Computed values

crystal  symmetry  system  theory  solution enthalpy ΔH_sol of cadmium [eV]  enthalpy of dissolution per Cd atom at saturation [eV]  relaxation volume of the Cd solute [Å³]
B3 Co10 Ge1  Fm-3m, cubic  dilute limit of Cd doping  r²SCAN  1.30  1.30  6.8
C3 Ta2 Ti1  Immm, orthorhombic  dilute limit of Cd doping  r²SCAN  4.18  4.18  6.4